Simulation summary

The (10-3) surface of Ba2Cd3O5 (space group C2/m) was studied in r2SCAN meta-GGA, where its valence band maximum below the vacuum level equals 4.33 eV.
A (301)-oriented surface of ZnBe4Se5 (space group P21, no. 4) was studied in r2SCAN+rVV10, where its valence band maximum below the vacuum level equals 6.26 eV.
The (010) surface of Ta29AsN50 (space group Cm) was studied in r2SCAN meta-GGA, where its valence band maximum below the vacuum level equals 5.21 eV.
The (102) surface of Li2MgO2 (space group P42/nmc) was studied in r2SCAN meta-GGA, where its valence band maximum below the vacuum level equals 4.43 eV.